First-principles data

* Mo native oxide, modeled as a-MoO3 with 4.1 OH/nm², reaction Ru(tmm)(CO)3 → Ru(tmm)(CO)2* + CO (Ru(tmm)(CO)3 = tricarbonyl(trimethylenemethane)ruthenium) at a full inhibitor layer of ethanol (bound by EtOH + OH* → C2H5O* + H2O; 3.4 per nm²), cell footprint 1.46 nm², gas pressure set to 10 Pa: transition-state theory on optB88-vdW//r²SCAN+rVV10 (remark: not checked against measurements; a structure isn't fully relaxed; from a constrained structure, not a true saddle; one patch of a glass that a learned potential made; with estimated vibrations) log10 of the net rate per site in s⁻¹ at 150 °C, ignoring competing reactions -9.7, log10 of the net rate per site in s⁻¹ at 250 °C, ignoring competing reactions -7.8, log10 of the net rate per site in s⁻¹ at 350 °C, ignoring competing reactions -6.5
* dehydrated amorphous SiO2 with 1.4 free OH groups per nm² and strained, exposed Si atoms, reaction [C4H9S]* + Ru(tmm)(CO)3 → [C4H9S]Ru(tmm)(CO)2* + CO (Ru(tmm)(CO)3 = tricarbonyl(trimethylenemethane)ruthenium) at a full inhibitor layer of butanethiol (bound by BuSH → C4H9S* + H*; 0.7 per nm²), cell footprint 1.45 nm², gas pressure set to 10 Pa: transition-state theory on ωB97M-V//r²SCAN+rVV10 (remark: not checked against measurements; an unconfirmed saddle; one patch of a glass that a learned potential made; the slab has a lower form; with estimated vibrations) log10 of the net rate per site in s⁻¹ at 150 °C, ignoring competing reactions -13.3, log10 of the net rate per site in s⁻¹ at 250 °C, ignoring competing reactions -11.0, log10 of the net rate per site in s⁻¹ at 350 °C, ignoring competing reactions -9.4
* Mo(110) surface covered by half a monolayer of oxygen on triply coordinated sites in a (2×1) pattern, reaction MoO2Cl2 → MoOCl2* + O* at a full inhibitor layer of butanethiol (bound by BuSH → C4H9S* + ½ H2; 5.0 per nm²), less one molecule per cell,, cell footprint 1.82 nm², gas pressure set to 10 Pa: transition-state theory on rev-vdW-DF2//r²SCAN+rVV10 (remark: not checked against measurements; from a constrained structure, not a true saddle; the inhibitors move aside, over an unknown barrier; the product can fall back, so it assumes a further step that takes 1 s; the reference layer relaxed to a lower form; the top may be a constrained point on the way into the layer; with estimated vibrations) log10 of the net rate per site in s⁻¹ at 250 °C, ignoring competing reactions -3.7, log10 of the net rate per site in s⁻¹ at 400 °C, ignoring competing reactions -5.4, log10 of the net rate per site in s⁻¹ at 550 °C, ignoring competing reactions -6.9
* Si(100)-(2×1), with one OH and one H on each dimer, and every OH on the same side of the row, reaction Si-H* + MoCl5 → Si-MoCl4* + HCl, 1.18 nm² cell, gas at 10 Pa: transition-state theory on HSE06-D3(BJ)//r²SCAN+rVV10 (remark: r2SCAN+rVV10 missed its lab check on sticking probabilities; a lower path may exist; a lower, reacted state exists; includes a surface proton's move; its electronic state is in doubt; with estimated vibrations) log10 of the net rate per site in s⁻¹ at 150 °C, ignoring competing reactions -1.9, log10 of the net rate per site in s⁻¹ at 250 °C, ignoring competing reactions 1.3, log10 of the net rate per site in s⁻¹ at 350 °C, ignoring competing reactions 2.6, log10 of the net rate per site in s⁻¹ at 450 °C, ignoring competing reactions 2.3
* clean (100) facet of Cu, reaction HfCp(NMe2)3 → Hf(C5H5)(NMe2)2* + NMe2* (HfCp(NMe2)3 = (cyclopentadienyl)tris(dimethylamido)hafnium), cell footprint 1.01 nm², gas pressure set to 10 Pa: transition-state theory on optB88-vdW//r²SCAN+rVV10 (remark: r2SCAN+rVV10 missed its lab check on sticking probabilities; crowded by its periodic images; the adsorbed molecule has a nearly broken bond; the product can fall back, so it assumes a further step that takes 1 s) log10 of the net rate per site in s⁻¹ at 150 °C, ignoring competing reactions -0.2, log10 of the net rate per site in s⁻¹ at 250 °C, ignoring competing reactions -2.8, log10 of the net rate per site in s⁻¹ at 350 °C, ignoring competing reactions -5.1, log10 of the net rate per site in s⁻¹ at 450 °C, ignoring competing reactions -6.7
* bare NiAl(110) surface, reaction Hf(MeCp)2Me(OMe) → C14H19HfO* + H* (by C-H scission; Hf(MeCp)2Me(OMe) = methoxo(methyl)bis(methylcyclopentadienyl)hafnium), cell footprint 0.92 nm², gas pressure set to 10 Pa: transition-state theory on optB88-vdW//r²SCAN+rVV10 (remark: r2SCAN+rVV10 missed its lab check on sticking probabilities; assumes that the H is carried off) log10 of the net rate per site in s⁻¹ at 150 °C, ignoring competing reactions -1.2, log10 of the net rate per site in s⁻¹ at 250 °C, ignoring competing reactions -1.6, log10 of the net rate per site in s⁻¹ at 350 °C, ignoring competing reactions -1.9, log10 of the net rate per site in s⁻¹ at 450 °C, ignoring competing reactions -2.0
* clean (110) facet of W, reaction Hf(MeCp)2Me2 → Hf(MeCp)Me2* + MeCp* (Hf(MeCp)2Me2 = dimethylbis(methylcyclopentadienyl)hafnium) at a full inhibitor layer of bis(dimethylamino)dimethylsilane (bound by SiMe2(NMe2)2 → SiC4H12N* + C2H6N*; 1.3 per nm²), cell footprint 1.48 nm², gas pressure set to 10 Pa: transition-state theory on rev-vdW-DF2//r²SCAN+rVV10 (remark: not checked against measurements; from a constrained structure, not a true saddle; the final products' energy is unknown; the inhibitors move aside, over an unknown barrier; with estimated vibrations) log10 of the net rate per site in s⁻¹ at 150 °C, ignoring competing reactions -50.7, log10 of the net rate per site in s⁻¹ at 250 °C, ignoring competing reactions -41.6, log10 of the net rate per site in s⁻¹ at 350 °C, ignoring competing reactions -35.4
* model ruthenium native oxide, disordered RuO2 on Ru(0001), OH density 3.8 per nm², reaction Ru(EtCp)2 → C14H17Ru* + H* (by C-H scission, on the surface's metal atoms; Ru(EtCp)2 = bis(ethylcyclopentadienyl)ruthenium) at a full inhibitor layer of aniline (bound by aniline + OH* → C6H6N* + H2O; 3.8 per nm²), less one molecule per cell,, cell footprint 1.57 nm², gas pressure set to 10 Pa: transition-state theory on optB88-vdW//r²SCAN+rVV10 (remark: not checked against measurements; its electronic state is in doubt; one patch of a glass that a learned potential made; other bonds change too; the inhibitors move aside, over an unknown barrier; the product can fall back, so it assumes a further step that takes 1 s; with estimated vibrations) log10 of the net rate per site in s⁻¹ at 150 °C, ignoring competing reactions -7.9, log10 of the net rate per site in s⁻¹ at 250 °C, ignoring competing reactions -6.9, log10 of the net rate per site in s⁻¹ at 350 °C, ignoring competing reactions -7.9